DFT results

[DFT (r2SCAN)] AgIrF6 (#12): volume = 15.0 Å³ per atom
[DFT (r2SCAN)] Ti8Cu3Ag (#123): volume = 15.7 Å³ per atom
[DFT (r2SCAN)] Sr2YMnS5 (#36): volume = 23.9 Å³ per atom
[DFT (r2SCAN)] Nb2NiRh (#139): volume = 14.8 Å³ per atom
[r2SCAN+U] Sr2GaUO6 (#14): volume = 13.6 Å³ per atom
[r2SCAN+rVV10] Fr2SeBr6 (#225): volume = 35.1 Å³ per atom
[DFT (r2SCAN)] Gd2RuAl3 (#194): volume = 19.5 Å³ per atom
[DFT (r2SCAN)] SrPdPtAl5 (Imm2): volume = 18.9 Å³ per atom
[r2SCAN+U] Sr11LaFe6Mo6O36 (#1): volume = 12.4 Å³ per atom
[r2SCAN+U] MnFeSiO4 (#62): volume = 11.3 Å³ per atom
[DFT (r2SCAN)] V4AuC2Sb (P-6m2): volume = 13.0 Å³ per atom
[DFT (r2SCAN)] B2 TaMo: volume = 16.6 Å³ per atom
[DFT (r2SCAN)] BaPd2InGe (P4/nmm): volume = 22.6 Å³ per atom
[DFT (r2SCAN)] Ag4S2F3 (#15): volume = 16.0 Å³ per atom
[r2SCAN+U+rVV10] Cd5MnCl12 (#12): volume = 24.4 Å³ per atom
[DFT (r2SCAN)] Y2CuSn3 (#69): volume = 24.5 Å³ per atom